rhombohedral Sb2TeSe2 (space group R-3m) by hybrid DFT (HSE06) -> calculated minimum direct band gap 0.76 eV, calculated Eg^SOC 0.51 eV, calculated minimum direct band gap with spin-orbit coupling 0.51 eV
orthorhombic RbFe2Te3 (space group Cmcm) by hybrid DFT (HSE06) -> calculated minimum direct band gap 1.45 eV, calculated Eg^SOC 1.32 eV
LiCrMo2O8 (space group P-1) by r²SCAN+U -> calculated minimum direct band gap 2.73 eV
triclinic BiFe2SnO6 (space group P1) by hybrid DFT (HSE06) -> calculated minimum direct band gap 2.51 eV, calculated Eg^SOC 1.55 eV
FrTmO2 (space group P63/mmc) by hybrid DFT (HSE06) (remark: 4f levels left out) -> calculated minimum direct band gap 4.25 eV, calculated Eg^SOC 3.81 eV, calculated minimum direct band gap with spin-orbit coupling 4.18 eV
tetragonal BaFeBr4 (space group I4122) by hybrid DFT (HSE06) -> calculated minimum direct band gap 3.61 eV
BiAsS3 (space group Pnma) by hybrid DFT (HSE06) -> calculated minimum direct band gap 1.46 eV, calculated Eg^SOC 1.29 eV, calculated minimum direct band gap with spin-orbit coupling 1.34 eV
RaIn2I8 (space group C2/m) by r²SCAN+rVV10 -> calculated minimum direct band gap 2.30 eV, calculated Eg^SOC 2.04 eV
triclinic C12H12CoN10O10S2 (space group P-1) by hybrid DFT (HSE06) -> calculated minimum direct band gap 4.27 eV
triclinic CaMnP2O7 (space group P-1) by hybrid DFT (HSE06) -> calculated minimum direct band gap 5.80 eV
orthorhombic Ti3Sn2O10 (space group Cmm2) by GW (G0W0 from r²SCAN) -> calculated minimum direct band gap 3.57 eV, QP weight at the VBM 0.73, QP weight at the CBM 0.75, calculated Eg^SOC 3.57 eV, calculated minimum direct band gap with spin-orbit coupling 3.57 eV
trigonal LaMgAuP2 (space group P3m1) by hybrid DFT (HSE06) -> calculated minimum direct band gap 1.52 eV, calculated Eg^SOC 0.81 eV, calculated minimum direct band gap with spin-orbit coupling 1.48 eV
orthorhombic La4SeS5 (space group Immm) by hybrid DFT (HSE06) -> calculated minimum direct band gap 1.52 eV, calculated Eg^SOC 1.51 eV
double perovskite Sr2YSbO6 by GW (G0W0 from r²SCAN) -> calculated minimum direct band gap 6.55 eV, QP weight at the VBM 0.78, QP weight at the CBM 0.84, calculated Eg^SOC 6.50 eV, calculated minimum direct band gap with spin-orbit coupling 6.56 eV
2H-VS2 by hybrid DFT (HSE06) -> calculated minimum direct band gap 0.92 eV
trigonal MgZnNiTi3O9 (space group P3) by hybrid DFT (HSE06) -> calculated minimum direct band gap 4.51 eV
monoclinic Zn3Te2Se (space group Cc) by GW (G0W0 from r²SCAN) -> calculated minimum direct band gap 2.49 eV, QP weight at the VBM 0.78, QP weight at the CBM 0.80, calculated Eg^SOC 2.28 eV, calculated minimum direct band gap with spin-orbit coupling 2.28 eV
cubic Ra2CoMoO6 (space group Fm-3m) by hybrid DFT (HSE06) -> calculated minimum direct band gap 3.03 eV, calculated Eg^SOC 3.02 eV
LiNbAs2O7 (space group P1) by hybrid DFT (HSE06) -> calculated minimum direct band gap 4.33 eV, calculated Eg^SOC 4.29 eV
double perovskite Sr2SmSbO6 by hybrid DFT (HSE06) (remark: 4f levels left out) -> calculated minimum direct band gap 5.75 eV, calculated Eg^SOC 5.61 eV, calculated minimum direct band gap with spin-orbit coupling 5.75 eV
C16H6CoN10 (space group P21/c) by r²SCAN+rVV10 -> calculated minimum direct band gap 1.38 eV
orthorhombic LiSc2TaN4 (space group Fmm2) by DFT (r2SCAN) -> calculated minimum direct band gap 1.17 eV, calculated Eg^SOC 0.79 eV
rhombohedral PaSnCl6 (space group R-3) by hybrid DFT (HSE06) -> calculated minimum direct band gap 3.10 eV
rhombohedral PtSn3S8 (space group R-3m) by GW (G0W0 from r²SCAN) -> calculated minimum direct band gap 2.18 eV, QP weight at the VBM 0.76, QP weight at the CBM 0.77, calculated Eg^SOC 2.11 eV, calculated minimum direct band gap with spin-orbit coupling 2.15 eV